At the PBEsol (partly with r²SCAN force constants) + T-matrix and Boltzmann transport level, Ti$_{Al}$ in zinc-blende aluminium phosphide (space group F$\bar{4}$3m, no. 216) (q = +1, no scattering by free electrons or holes) (remark: the same calculation in r2SCAN missed its lab check on dopants that give free carriers; the defect's scattering is probably a little low) shows a κ$_{ph}$ (T = 300 K, n$_{def}$ = 1 × 10¹⁷ cm⁻³) of 82.6 W/(m·K), a κ$_{ph}$ (T = 300 K, n$_{def}$ = 1 × 10¹⁸ cm⁻³) of 81.7 W/(m·K), a κ$_{lat}$(300 K) at a defect concentration of 1×10¹⁹ cm⁻³ of 74.6 W/(m·K), a κ$_{latt}$(300 K) at a defect concentration of 1×10²⁰ cm⁻³ of 47.7 W/(m·K) and a κ$_{L}$ at 300 K with 1 × 10²¹ defects/cm³ of 19.4 W/(m·K).
According to PBEsol (partly with r²SCAN force constants) + T-matrix and Boltzmann transport, K$_{C}$ in 3C-carborundum (defect charge +3, concentration 1e20 cm⁻³, carrier-phonon scattering not included) (remark: the same calculation in r2SCAN missed its lab check on dopants that give free carriers; may not be converged in the phonon mesh; from a small supercell, whose images affect the defect strongly) has a LTC at 300 K with the defect modelled solely by its mass difference ΔM of 328 W/(m·K).
According to r²SCAN + T-matrix and Boltzmann transport, La$_{Al}$ in wurtzite aluminium nitride (space group P6$_{3}$mc, no. 186) (charge state 0, defect concentration 1×10²⁰ cm⁻³, orientational average) (remark: this method missed its lab check) has a phonon thermal conductivity at 300 K with mean free paths limited to 20 nm by boundary scattering of 27.7 W/(m·K), a phonon thermal conductivity at 300 K with mean free paths limited to 100 nm by boundary scattering of 54.7 W/(m·K) and a phonon thermal conductivity at 300 K with mean free paths limited to 1000 nm by boundary scattering of 78.2 W/(m·K).
At the HSE06 (partly with r²SCAN force constants) + T-matrix and Boltzmann transport level, C on O's site in MgO (space group Fm-3m) (charge +4, C relaxed off the site, like an interstitial beside a vacancy, no free-carrier scattering, 1e20 defects/cm³) (remark: the same calculation in r2SCAN missed its lab check on dopants that give free carriers; the defect's scattering is probably a little low) shows a lattice thermal conductivity at 300 K with defect scattering from force-constant changes only of 32.9 W/(m·K).
According to HSE06 (partly with r²SCAN force constants) + T-matrix and Boltzmann transport, B$_{Sb}$ in gallium(III) antimonide-I (defect charge -2, concentration 1e20 cm⁻³, carrier-phonon scattering not included) (remark: the same calculation in r2SCAN missed its lab check on dopants that give free carriers; the defect's scattering is probably a little low) has a phonon thermal conductivity at 300 K with mean free paths limited to 20 nm by boundary scattering of 3.66 W/(m·K), a phonon thermal conductivity at 300 K with mean free paths limited to 100 nm by boundary scattering of 7.59 W/(m·K) and a phonon thermal conductivity at 300 K with mean free paths limited to 1000 nm by boundary scattering of 15.8 W/(m·K).
At the r²SCAN + T-matrix and Boltzmann transport level, substitutional vanadium on the zinc site in wurtzite zinc(II) oxide (space group P6$_{3}$mc, no. 186) (defect charge +3, concentration 1e20 cm⁻³, carrier-phonon scattering not included) (remark: this method missed its lab check on dopants that give free carriers; the defect's scattering is probably a little low) shows a κ$_{lat}$ perpendicular to c at 300 K of 25.4 W/(m·K) and a phonon thermal conductivity parallel to the c-axis at T = 300 K of 27.3 W/(m·K).
At the r²SCAN + T-matrix and Boltzmann transport level, a vacancy on Ge's site in rutile GeO2 (space group P42/mnm) (charge -4, no free-carrier scattering, 1e20 defects/cm³) (remark: this method missed its lab check on dopants that give free carriers; the defect's scattering is probably a little low; the change in the bonds probably reaches beyond the atoms calculated; a lower structure may have been missed; this charge state may not be the stable one) shows a κ$_{lat}$ perpendicular to c at 300 K of 29.8 W/(m·K) and a phonon thermal conductivity parallel to the c-axis at T = 300 K of 44.6 W/(m·K).
According to HSE06 (partly with r²SCAN force constants) + T-matrix and Boltzmann transport, As$_{P}$ in zinc-blende gallium(III) phosphide (neutral defects at 1e20 cm⁻³) (remark: the same calculation in r2SCAN missed its lab check) has a phonon thermal conductivity at 300 K with mean free paths limited to 20 nm by boundary scattering of 7.63 W/(m·K), a phonon thermal conductivity at 300 K with mean free paths limited to 100 nm by boundary scattering of 18.7 W/(m·K) and a phonon thermal conductivity at 300 K with mean free paths limited to 1000 nm by boundary scattering of 41.9 W/(m·K).
At the HSE06 (partly with r²SCAN force constants) + T-matrix and Boltzmann transport level, H on O's site in β-Ga2O3 (space group C2/m) (threefold (two tetrahedral Ga neighbors) O site, charge +1, no free-carrier scattering, averaged over directions) (remark: the same calculation in r2SCAN missed its lab check on dopants that give free carriers; the defect's scattering is probably a little low) shows a κ$_{ph}$ (T = 300 K, n$_{def}$ = 1 × 10¹⁷ cm⁻³) of 16.2 W/(m·K), a κ$_{ph}$ (T = 300 K, n$_{def}$ = 1 × 10¹⁸ cm⁻³) of 16.2 W/(m·K), a κ$_{lat}$(300 K) at a defect concentration of 1×10¹⁹ cm⁻³ of 16.1 W/(m·K), a κ$_{latt}$(300 K) at a defect concentration of 1×10²⁰ cm⁻³ of 14.9 W/(m·K) and a κ$_{L}$ at 300 K with 1 × 10²¹ defects/cm³ of 10.7 W/(m·K).
At the r²SCAN + T-matrix and Boltzmann transport level, W$_{Al}$ in alpha-aluminium oxide (space group R$\bar{3}$c, no. 167) (neutral defect with 3 unpaired electrons, concentration 1 × 10²⁰ cm⁻³) (remark: this method missed its lab check; leaves out scattering by the defect's spin or reorientation; may not be converged in the phonon mesh) shows a κ$_{lat}$ perpendicular to c at 300 K of 25.5 W/(m·K) and a phonon thermal conductivity parallel to the c-axis at T = 300 K of 26.3 W/(m·K).
At the PBEsol (partly with r²SCAN force constants) + T-matrix and Boltzmann transport level, Mg$_{i}$ in cubic aluminium arsenide (defect charge +2, concentration 1e20 cm⁻³, carrier-phonon scattering not included) (remark: the same calculation in r2SCAN missed its lab check on dopants that give free carriers; the defect's scattering is probably a little low) shows a phonon thermal conductivity at 300 K with mean free paths limited to 20 nm by boundary scattering of 5.72 W/(m·K), a phonon thermal conductivity at 300 K with mean free paths limited to 100 nm by boundary scattering of 12.2 W/(m·K) and a phonon thermal conductivity at 300 K with mean free paths limited to 1000 nm by boundary scattering of 26.1 W/(m·K).
At the r²SCAN + T-matrix and Boltzmann transport level, Co on B's site in cubic BAs (space group F-43m) (charge -1, 3 unpaired electrons, no free-carrier scattering, 1e20 defects/cm³) (remark: this method missed its lab check on dopants that give free carriers; leaves out scattering by the defect's spin or reorientation) shows a LTC at 300 K with the defect modelled solely by its mass difference ΔM of 303 W/(m·K) and a lattice thermal conductivity at 300 K with defect scattering from force-constant changes only of 209 W/(m·K).
According to HSE06 (partly with r²SCAN force constants) + T-matrix and Boltzmann transport, Cl on P's site in zinc-blende InP (space group F-43m) (charge +2, no free-carrier scattering, 1e20 defects/cm³) (remark: the same calculation in r2SCAN missed its lab check on dopants that give free carriers) has a LTC at 300 K with the defect modelled solely by its mass difference ΔM of 71.4 W/(m·K).
At the r²SCAN + T-matrix and Boltzmann transport level, Ta on In's site in bixbyite In2O3 (space group Ia-3) (C2-symmetric In site, charge +2, no free-carrier scattering, 1e20 defects/cm³) (remark: this method missed its lab check on dopants that give free carriers) shows a LTC at 300 K with the defect modelled solely by its mass difference ΔM of 12.8 W/(m·K).
At the r²SCAN + T-matrix and Boltzmann transport level, the Zn vacancy in IGZO (space group R3m, no. 160) (ordered structure, charge state -2, phonon-carrier scattering neglected, defect concentration 1×10²⁰ cm⁻³, directionally averaged) (remark: this method missed its lab check on dopants that give free carriers; the defect's scattering is probably a little low; the real, disordered material conducts heat much less well; a lower structure may have been missed; this charge state may not be the stable one) shows a phonon thermal conductivity at 300 K with mean free paths limited to 20 nm by boundary scattering of 4.68 W/(m·K), a phonon thermal conductivity at 300 K with mean free paths limited to 100 nm by boundary scattering of 7.57 W/(m·K) and a phonon thermal conductivity at 300 K with mean free paths limited to 1000 nm by boundary scattering of 12.5 W/(m·K).
At the PBEsol (partly with r²SCAN force constants) + T-matrix and Boltzmann transport level, Mg$_{Sn}$ in rutile stannic oxide (defects of charge -2, no scattering by free electrons or holes, mean over crystal directions) (remark: the same calculation in r2SCAN missed its lab check on dopants that give free carriers; the defect's scattering is probably a little low) shows a κ$_{ph}$ (T = 300 K, n$_{def}$ = 1 × 10¹⁷ cm⁻³) of 38.4 W/(m·K), a κ$_{ph}$ (T = 300 K, n$_{def}$ = 1 × 10¹⁸ cm⁻³) of 38.3 W/(m·K), a κ$_{lat}$(300 K) at a defect concentration of 1×10¹⁹ cm⁻³ of 37.3 W/(m·K), a κ$_{latt}$(300 K) at a defect concentration of 1×10²⁰ cm⁻³ of 30.8 W/(m·K) and a κ$_{L}$ at 300 K with 1 × 10²¹ defects/cm³ of 16.1 W/(m·K).